With HSE06, we obtain for neutral Vac(O) (site 4 of 5) in orthorhombic lanthanum polyphosphate (C222_1, no. 20) (26-atom supercell) a calculated maximum bandgap in the neighbourhood of the Fermi energy of 5.982 eV and a calculated occupied-unoccupied gap of 5.982 eV. With PBE, we obtain for S(N) (next to 3 Si) in hexagonal ordered Ge1.5Si1.5N4 (P-6, no. 174) (1/16 substitution) a calculated maximum bandgap in the neighbourhood of the Fermi energy of 2.286 eV and a calculated occupied-unoccupied gap of 0.000 eV. With r2SCAN, we obtain for a neutral O interstitial in Li2Sr2Mg2O5 (P-3m1) (33-atom cell) a calculated maximum bandgap in the neighbourhood of the Fermi energy of 3.509 eV and a calculated occupied-unoccupied gap of 3.509 eV. Calculations on orthorhombic lithium alanate (Cmm2, no. 35) (with +0.75% equibiaxial strain applied parallel to (110)) with PBEsol0 yield a calculated maximum bandgap in the neighbourhood of the Fermi energy of 5.476 eV and a calculated occupied-unoccupied gap of 5.476 eV. Calculations on neutral Zr(Hf) (4-fold site) in tetragonal ordered Hf0.75Zr0.25O2 (I-42m, no. 121) (24-atom supercell) with HSE06 yield a calculated maximum bandgap in the neighbourhood of the Fermi energy of 6.040 eV and a calculated occupied-unoccupied gap of 6.040 eV. Calculations on As(S) in wurtzite magnesium monosulfide (P6_3mc, no. 186) (6.25% As substitution) with HSE06@PBE yield a calculated maximum bandgap in the neighbourhood of the Fermi energy of 2.221 eV, a calculated occupied-unoccupied gap of 1.243 eV, a total spin magnetic moment of the cell of 1 μ_B and a highest spin magnetic moment among all atomic sites of 0.251 μ_B. Calculations on rhombohedral Mg6ZnS7 (R-3m, no. 166) with WC yield a calculated maximum bandgap in the neighbourhood of the Fermi energy of 1.847 eV and a calculated occupied-unoccupied gap of 1.847 eV. Calculations on Cl(F) in wurtzite lithium fluoride (P6_3mc, no. 186) (1/18 substitution) with r²SCAN+D3(BJ) yield a calculated maximum bandgap in the neighbourhood of the Fermi energy of 7.401 eV and a calculated occupied-unoccupied gap of 7.401 eV. In the lab, undoped LiF (Fm-3m) shows a band gap of 13.7 eV (single crystal, optical absorption).